DFT results

Crystal, Theory, Remark, Single-path rate of place exchange between adatom and surface atom at 25 °C [s⁻¹], Single-path rate of place exchange between adatom and surface atom at 100 °C [s⁻¹], Single-path rate of place exchange between adatom and surface atom at 250 °C [s⁻¹], Single-path rate of place exchange between adatom and surface atom at 400 °C [s⁻¹]
isolated Co adatom on Cu(110) under 1.5% biaxial tensile strain, transition-state theory on RPBE with r2SCAN+rVV10's prefactor, "not checked against measurements; the adatom is metastable, as it's lower once it enters or rearranges the surface; the prefactor is assumed, and may be tenfold off", 1.1e+07, 1.3e+08, 2.2e+09, 1.1e+10
isolated Ir adatom on Al(111) under 3% biaxial tensile strain, transition-state theory on PBEsol, "not checked against measurements; the adatom is metastable, as it's lower once it enters or rearranges the surface; it's partly embedded in the top layer; the prefactor is assumed, and may be tenfold off; only a scale, as the barrier is under 3 kT", 6e+12, 7.5e+12, 1.1e+13, 1.4e+13